First-principles data

hybrid DFT (HSE06) gives VCu8 (space group I4/mmm) (on the lattice of VRh8) a N(E) within ~0.2 eV of E_F of 0.285 states/eV per atom, a spin polarisation near the Fermi level of 1.14 % and a largest on-site spin moment of 2.763 μ_B. PBEsol+SOC gives 4H-metallic silver (+2% strain along [11-20], no Poisson relaxation) a N(E) within ~0.2 eV of E_F of 0.282 states/eV per atom and an average electron speed at the Fermi level of 13.41 10⁵ m/s. r2SCAN+SOC predicts that W2NbGe2Si4 (space group Fmm2, no. 42) has a N(E) within ~0.2 eV of E_F of 0.270 states/eV per atom. DFT (r2SCAN) predicts that PbIn2 (space group Fm-3m, no. 225) (remark: doubtful) has a N(E) within ~0.2 eV of E_F of 0.265 states/eV per atom.